Simulation summary

compound & space group & system & theory & result \\
\hline
Ti2CuAlPt & Amm2 & - & DFT-PBEsol & cell volume per atom 14.4 Å^3/atom \\
Mg$_{6}$IrPd$_{2}$ & P$\bar{3}$m1 & (10$\bar{1}$0) face, 7.9 Å thin film & r2SCAN+SOC & γ$_{surf}$ 1.17 J/m² \\